Computed values

Task: estimate the rev-vdW-DF2 result for the band of the Si-O stretch of OH bonded to Hf and Si (mixed with the torsion of OH bonded to Si; 2 modes per cell) at the reacting site before the step O-H* + O-Hf(OH)3* → (O)2Hf(OH)2* + H2O (earlier: HfCl4 binds at O-H and loses Cl as HCl, then H2O replaces the grafted group's Cl with OH, releasing HCl (three times)) on amorphous SiO2 surface with 4.1 OH groups per nm² (1.5 nm² supercell) (remark: one small patch, and a learned potential made the glass).
Answer: mean length of the stretching bonds 1.655 Å